Computed values

With HSE06 ΔSCF on r²SCAN+rVV10 geometries, we obtain for a surface Si atom (bonded to 3 Si, and to C of the adsorbate; 0.4 Å below the adsorbate-free surface's top heavy atom) beside intact adsorbed HCOOH on bare Si(100) in the p(2×2) buckled-dimer reconstruction (surface coverage 0.85 nm⁻²) (remark: at best metastable, as a reacted form is lower) a core-level Si 2p3/2 binding energy (from the vacuum level of the adsorbate-free surface, calibrated to one measured line) of 104.03 eV and a core-level Si 2p3/2 binding-energy shift (relative to the substrate's own line) of -0.26 eV.